Simulation summary

- Si0.5Ge0.5(100)-(2×1), one H per dimer atom, with 1.6 H per nm² then replaced by I, reaction H(surface) + HI(g) → I(surface) + H2(g), surface unit cell of 1.23 nm²: HSE06//r2SCAN+rVV10 (remark: r2SCAN+rVV10 missed its lab check on metals; one random arrangement of the alloy) coverage-averaged reaction energy, 0 → this coverage -0.78 eV, mean energy of reaction for raising the coverage from 0.8 per nm² to this value -0.77 eV